DFT results

1. rhombohedral Sr4P2IBr (R-3m, No. 166): r2SCAN+rVV10 formation energy from the elements -1.75 eV atom⁻¹
2. Hf4GeAs (P4/mcc): DFT-r2SCAN ε″ (interband, 0.5 eV) 42, ε″ (interband, 0.75 eV) 28, ε″ (interband, 1 eV) 22, ε″ (interband, 1.25 eV) 22, ε″ (interband, 1.5 eV) 20, ε″ (interband, 2 eV) 19
3. monoclinic Sr2CeCu2Se5 (C2/m, No. 12): DFT-r2SCAN Cu–Se nearest-neighbor distance 2.43 Å, Ce–Se nearest-neighbor distance 2.85 Å, Sr–Se nearest-neighbor distance 3.08 Å
4. tetragonal CaCoRuB2 (I-4m2, No. 119): DFT-r2SCAN CIE 1976 lightness 68, colour parameter a* -6, b* 7, CIE 1976 a,b chroma 9
5. rhombohedral LaMgAu4In2 (R-3m, No. 166): DFT-r2SCAN absolute value of eQV_zz/h at the magnesium nucleus 4.65 MHz, highest NQR transition frequency for Mg 1.40 MHz, electric field gradient Vzz at In 1.95 ×10²¹ V/m², In quadrupolar asymmetry parameter ηQ 0.00, absolute value of eQV_zz/h at the indium nucleus 36.4 MHz, highest NQR transition frequency for In 6.07 MHz
6. monoclinic Sc2Ta (C2/m, No. 12): DFT-r2SCAN average Bader charge of Sc 1.04 e, average Bader charge of Ta -2.08 e
7. monoclinic ZrSn2F8 (C2/m, No. 12): DFT-HSE06 theoretical Eg 4.88 eV
8. orthorhombic Y6Rh2Sn (Immm, No. 71): DFT-r2SCAN average Bader charge of Y 1.19 e, average Bader charge of Rh -2.42 e, average Bader charge of Sn -2.28 e
9. RhPdGaAl (P4mm): DFT-r2SCAN ⟨V_Bader⟩(Rh) 19.4 Å³, ⟨V_Bader⟩(Pd) 18.8 Å³, ⟨V_Bader⟩(Ga) 11.7 Å³, ⟨V_Bader⟩(Al) 5.6 Å³
10. monoclinic ScSnF5 (C2/c, No. 15): DFT-r2SCAN density-of-states mass of conduction electrons 1.3 m₀, CB effective density of states at room temperature 3.5e+19 per cm³, energy separation to the next conduction band 0.62 eV, mh* 2.1 m₀, m*_DOS,h 2.4 m₀, effective DOS Nv (T = 300 K) 9.5e+19 per cm³
11. orthorhombic YPSe (Pnma, No. 62): DFT-r2SCAN shortest P–P bond length 2.25 Å, Y–Se nearest-neighbor distance 2.84 Å
12. Cs2KInH6 (Fm-3m): DFT-r2SCAN formation energy from the elements -0.22 eV atom⁻¹
13. AcAlH6 (R-3m): r2SCAN shifted to the HSE06 gap refractive index perpendicular to the c axis at 589 nm 2.21, refractive index for 589 nm light polarised parallel to the c-axis 2.25
14. trigonal K3Na2TlF9 (P-3m1, No. 164): DFT-r2SCAN theoretical Eg 0.00 eV
15. tetragonal Ca5AgAl2 (I4/mcm, No. 140): DFT-r2SCAN ρλ along the worst axis 28.8 ×10⁻¹⁶ Ω m²
16. Ni3Cu3Zn2 (Pmmm): DFT-r2SCAN real part of the dielectric constant at a wavelength of 633 nm -7.7, optical dielectric constant (imaginary part, 633 nm) 18
17. monoclinic Zn3Te2Se (Cc, No. 9): r2SCAN+rVV10 electron effective mass 0.12 m₀
18. TaNb6W5 (Immm): DFT-r2SCAN atomic volume 17.0 Å³/atom
19. orthorhombic SrAcPt2 (Amm2, No. 38): DFT-r2SCAN average imaginary part of the interband relative permittivity (800–2500 nm) 13
20. rhombohedral CaSc3Pd8 (R3m, No. 160): DFT-r2SCAN bare plasma frequency ωpl 3.30 eV, root-mean-square Fermi velocity 3.83 ×10⁵ m/s, bulk resistivity × electron mean free path 19.0 ×10⁻¹⁶ Ω m², minimum plasma frequency 3.27 eV, Drude plasma energy (maximum over directions) 3.37 eV, ρ0λ along the best axis 18.5 ×10⁻¹⁶ Ω m²
21. NbSiSb (P4/nmm), 121Sb Mössbauer spectrum: DFT-r2SCAN Sb IS vs. InSb 0.67 mm/s, nuclear quadrupole coupling constant of antimony -3.91 mm/s, electric field gradient Vzz at Sb 8.92 ×10²¹ V/m², Sb quadrupolar asymmetry parameter ηQ 0.00
22. tetragonal PdPt7Bi2P2 (I4/mmm, No. 139): DFT-r2SCAN atomic volume 18.8 Å³/atom
23. triclinic C12H33F12N6NaO12Si2 (P-1, No. 2): DFT-r2SCAN bandgap (r2SCAN, SOC not included) 4.90 eV
24. orthorhombic La4PtN2 (Cmcm, No. 63): DFT-r2SCAN atomic volume 22.9 Å³/atom